Computed values

| Compound | System | Functional | Remark | Result |
|---|---|---|---|---|
| β-Si<sub>3</sub>N<sub>4</sub>(0001) with a mixed termination of 6.0 NH and 6.0 F per nm² | etch step (*N)2SiF2 + FNO(g) → (*N)SiF3 + *N(NO) (FNO breaking the Si-N back bond; once the site has reacted with 1 HF; the site also has a dative bond to *NH2), cell area 1.50 nm² | transition-state theory on HSE06-D3(BJ)//r2SCAN+rVV10 | r2SCAN+rVV10 missed its lab check on barriers; a lower path may exist | log₁₀ of the barrier-crossing rate (s⁻¹ per free site) from the gas phase at 25 °C and 1 Torr -6.9; log₁₀ of the barrier-crossing rate (s⁻¹ per free site) from the gas phase at 250 °C and 1 Torr -3.6; log₁₀ of the barrier-crossing rate (s⁻¹ per free site) from the gas phase at 600 °C and 1 Torr -1.7; log₁₀[k(25 °C)/s⁻¹] for reaction from the adsorbed complex 0.2; log₁₀[k(250 °C)/s⁻¹] for reaction from the adsorbed complex 4.6 |
| Cl-covered Ge(001)-2×1 | reaction SiH2Cl2(g) + Cl* → H* + SiHCl3(g) (exchange with a surface group; the two bonds swap partners) at a surface Ge atom, 2.56 nm² supercell | transition-state theory on ωB97M-V//r2SCAN+rVV10 | not checked against measurements | log10 r (r in s⁻¹ per free site), from the gas phase at 1 Torr and 300 °C -9.2; log10 r (r in s⁻¹ per free site), from the gas phase at 1 Torr and 400 °C -7.6; log10 r (r in s⁻¹ per free site), from the gas phase at 1 Torr and 500 °C -6.4; lg(k/s⁻¹), adsorbed state → TS, at 300 °C -0.1; lg(k/s⁻¹), adsorbed state → TS, at 400 °C 1.7; lg(k/s⁻¹), adsorbed state → TS, at 500 °C 3.0 |
| otherwise clean InN(10-10) | reaction GeH4(g) + NH2* → NH(GeH3)* + H2(g) (exchange with a surface group; the two bonds swap partners) at a surface In atom, a neighbouring N bears H, 1.61 nm² cell | transition-state theory on RPBE//r2SCAN+rVV10 | not checked against measurements; the surface rearranged as it relaxed | log10 r (r in s⁻¹ per free site), from the gas phase at 1 Torr and 400 °C -3.3; log10 r (r in s⁻¹ per free site), from the gas phase at 1 Torr and 550 °C -2.1; log10 r (r in s⁻¹ per free site), from the gas phase at 1 Torr and 700 °C -1.3 |
| α-cristobalite SiO2(101) with 4.9 single silanols per nm² | reaction Sn-O-H* + InMe3 → Sn-O-InMe2* + CH4 (next cycle's ligand exchange; following O-H* + SnCl4 → O-SnCl3* + HCl and then O-SnCl3* + H2O → O-SnCl2(OH)* + HCl and then O-SnCl2(OH)* + H2O → O-SnCl(OH)2* + HCl and then O-SnCl(OH)2* + H2O → O-Sn(OH)3* + HCl; the grafted Sn is bonded to one O and one OH of the surface), 1.63 nm² cell | transition-state theory on HSE06-D3(BJ)//r2SCAN+rVV10 | r2SCAN+rVV10 missed its lab check on barriers; other bonds change too; the starting surface has a lower form | log10 of the barrier-crossing rate in s⁻¹ per vacant site from the gas phase at 100 °C and 1 Torr 4.4; log10 of the barrier-crossing rate in s⁻¹ per vacant site from the gas phase at 200 °C and 1 Torr 3.3; log10 of the barrier-crossing rate in s⁻¹ per vacant site from the gas phase at 300 °C and 1 Torr 2.6; log10 of the barrier-crossing rate in s⁻¹ per vacant site from the gas phase at 400 °C and 1 Torr 2.2; log10(k<sub>f</sub>/s⁻¹) at 100 °C starting from the adsorbed pre-reaction complex 4.4; log10(k<sub>f</sub>/s⁻¹) at 200 °C starting from the adsorbed pre-reaction complex 5.9 |